First-principles data

According to LAK, EuSrVO4 (space group I4mm) (uniaxially strained by +2% along [100]) (remark: doubtful) has an electronic density of states near the Fermi level (within about 0.2 eV) of 0.559 states/eV per atom and a spin polarization P close to the Fermi level of 99.99 %.

According to TPSS, AgIn<sub>2</sub>Sn<sub>2</sub> (space group Fmm2) (at p = 4 GPa) has an electronic density of states near the Fermi level (within about 0.2 eV) of 0.436 states/eV per atom.

According to GGA-PBEsol, TaSbSe5 (space group I4mm) has an electronic density of states near the Fermi level (within about 0.2 eV) of 0.431 states/eV per atom.

At the r²SCAN level, KSc<sub>3</sub>VP<sub>4</sub> (space group P-43m) (biaxially strained by -2.4% in the (001) plane) shows an electronic density of states near the Fermi level (within about 0.2 eV) of 0.788 states/eV per atom.

According to LDA (VWN), ZrNiGe<sub>2</sub> (space group Pmc2<sub>1</sub>) has an electronic density of states near the Fermi level (within about 0.2 eV) of 0.570 states/eV per atom.

At the LDA (VWN) level, ZrReS<sub>4</sub> (space group P-6m2) shows an electronic density of states near the Fermi level (within about 0.2 eV) of 0.601 states/eV per atom and a largest single-site spin moment (m<sub>max</sub>) of 0.000 μ_B.

According to LDA, CuSbS2 (space group R3m) has an electronic density of states near the Fermi level (within about 0.2 eV) of 0.514 states/eV per atom.

At the GGA-PBE level, Ru2PtAgAl (space group I4mm) (using the Ru2PtCuAl cell parameters) shows an electronic density of states near the Fermi level (within about 0.2 eV) of 0.944 states/eV per atom.

According to SCAN, Mo<sub>3</sub>CrCN<sub>3</sub> (space group Pm) (at p = 1.5 GPa) has an electronic density of states near the Fermi level (within about 0.2 eV) of 0.522 states/eV per atom.

At the GGA-PBEsol level, hcp Ni (space group P63/mmc) (-1.5% biaxial strain in the (0001) plane) shows an electronic density of states near the Fermi level (within about 0.2 eV) of 1.880 states/eV per atom, a spin polarization P close to the Fermi level of -81.92 %, a largest single-site spin moment (m<sub>max</sub>) of 0.634 μ_B, an energy relative to the unstrained structure of 6.721 meV per atom and a half-trace of the in-plane stress tensor (compression negative) of -7.195 GPa. Experiment gives unstrained Ni (fcc, Fm-3m) an ordered moment of 0.6 μB (for Ni, 0 K, neutron diffraction).

According to GGA-PBEsol, Ga3AlNAs3 (space group Pm) has an electronic density of states near the Fermi level (within about 0.2 eV) of 0.038 states/eV per atom.

At the r²SCAN+rVV10 level, ThSbTe (space group P4/nmm) (biaxially strained by +1.5% in the (001) plane) shows an electronic density of states near the Fermi level (within about 0.2 eV) of 0.381 states/eV per atom.

According to SCAN, TaNbVN<sub>3</sub> (space group Amm2) has an electronic density of states near the Fermi level (within about 0.2 eV) of 0.109 states/eV per atom.

At the GGA-PBE level, RhAl<sub>3</sub> (space group Pm-3m) shows an electronic density of states near the Fermi level (within about 0.2 eV) of 0.326 states/eV per atom, an average v<sub>F</sub> of 5.993 10⁵ m/s, a G<sub>H</sub> of 45.33 GPa, a VRH-averaged elastic modulus E of 122.6 GPa, an elastic stiffness constant C<sub>11</sub> of 203.8 GPa and an elastic stiffness constant C<sub>12</sub> of 104.9 GPa.

According to LDA (VWN), Hg<sub>2</sub>AsF (space group R3m) (at p = 2 GPa) has an electronic density of states near the Fermi level (within about 0.2 eV) of 0.225 states/eV per atom and an average v<sub>F</sub> of 5.039 10⁵ m/s.

According to r²SCAN, PtPdGeSi (space group Pm) has an electronic density of states near the Fermi level (within about 0.2 eV) of 0.245 states/eV per atom.

At the r²SCAN level, SnGe (space group I-4m2) shows an electronic density of states near the Fermi level (within about 0.2 eV) of 0.405 states/eV per atom and an average v<sub>F</sub> of 12.69 10⁵ m/s.

According to GGA-PBE, TiCo<sub>2</sub>Al<sub>2</sub> (space group I4mm) (+2% [100] uniaxial strain, lateral dimensions fixed) has an electronic density of states near the Fermi level (within about 0.2 eV) of 0.757 states/eV per atom.

At the GGA-PBEsol level, BiSb3SeTe5 (space group Imm2) shows an electronic density of states near the Fermi level (within about 0.2 eV) of 0.594 states/eV per atom.

At the r²SCAN level, PtAuCuAl (space group Pmmm) (at p = 9 GPa) shows an electronic density of states near the Fermi level (within about 0.2 eV) of 0.324 states/eV per atom.

At the LDA level, B2 ScPt (space group Pm-3m) shows an electronic density of states near the Fermi level (within about 0.2 eV) of 0.597 states/eV per atom, an average v<sub>F</sub> of 7.557 10⁵ m/s, a Drude plasma energy ħω_p averaged over directions of 7.292 eV and a ρ<sub>0λ</sub> averaged over transport directions of 7.102 10⁻¹⁶ Ω m².

According to GGA-PBEsol, TaAlCo<sub>6</sub> (space group P-6m2) has an electronic density of states near the Fermi level (within about 0.2 eV) of 1.312 states/eV per atom, a spin polarization P close to the Fermi level of -54.73 % and a largest single-site spin moment (m<sub>max</sub>) of 1.004 μ_B.

At the SCAN level, Ti<sub>2</sub>NbCN<sub>2</sub> (space group P3m1) shows an electronic density of states near the Fermi level (within about 0.2 eV) of 0.379 states/eV per atom.

According to LAK, NbWS<sub>2</sub>Te<sub>2</sub> (space group P-6m2) has an electronic density of states near the Fermi level (within about 0.2 eV) of 0.784 states/eV per atom.

According to PBEsol+D3(BJ), AuInO<sub>2</sub> (space group R-3m) (using the AgInO<sub>2</sub> cell parameters) has an electronic density of states near the Fermi level (within about 0.2 eV) of 0.182 states/eV per atom and an average v<sub>F</sub> of 2.041 10⁵ m/s.

According to revPBE, Nb<sub>5</sub>C<sub>2</sub>N<sub>3</sub> (space group C2/m) has an electronic density of states near the Fermi level (within about 0.2 eV) of 0.442 states/eV per atom.

At the GGA-PBEsol level, KHgAs (space group P6<sub>3</sub>mc) (using the KSnAs cell parameters) (remark: doubtful) shows an electronic density of states near the Fermi level (within about 0.2 eV) of 0.461 states/eV per atom.

According to SCAN, YTiO<sub>3</sub> (space group Pm-3m) (using the YAlO<sub>3</sub> cell parameters) has an electronic density of states near the Fermi level (within about 0.2 eV) of 0.304 states/eV per atom.

At the r²SCAN level, HfSnTe4 (space group P3m1) shows an electronic density of states near the Fermi level (within about 0.2 eV) of 0.271 states/eV per atom.

According to r²SCAN, TaTi<sub>3</sub>Si<sub>4</sub> (space group Pmmm) (biaxially strained by +0.8% in the (001) plane) has an electronic density of states near the Fermi level (within about 0.2 eV) of 0.568 states/eV per atom, an energy relative to the unstrained structure of 0.879 meV per atom and a half-trace of the in-plane stress tensor (compression negative) of 1.381 GPa.

According to LDA, Mn<sub>2</sub>CuAl (space group Pmmm) has an electronic density of states near the Fermi level (within about 0.2 eV) of 0.940 states/eV per atom, an average v<sub>F</sub> of 2.597 10⁵ m/s, a spin polarization P close to the Fermi level of 15.38 % and a largest single-site spin moment (m<sub>max</sub>) of 2.204 μ_B.

At the r²SCAN level, Ta3Mo5 (space group Pmmm) (-3% biaxial strain in the (010) plane) shows an electronic density of states near the Fermi level (within about 0.2 eV) of 0.512 states/eV per atom, an energy relative to the unstrained structure of 36.58 meV per atom and a half-trace of the in-plane stress tensor (compression negative) of -12.22 GPa.